Ag2HgSeI2 (space group Cmc21, no. 36) | PET-OMat-S (machine-learned potential) | bulk elastic modulus 17 GPa
Ru2CoCuAl4 intermetallic (space group P4mm, no. 99) | PET-OMat-S (machine-learned potential) | bulk elastic modulus 161 GPa
Ge2PtS2Te2 (space group C2/m, no. 12) | PET-OMAD-S+D3(BJ) (machine-learned potential) (remark: doubtful: it relaxed to a cell whose proportions differ from the given one's by over 8%) | bulk elastic modulus 49 GPa
scandium nitride (Sc6N5) (space group C2/m, no. 12) | GGA-PBEsol | bulk elastic modulus 175 GPa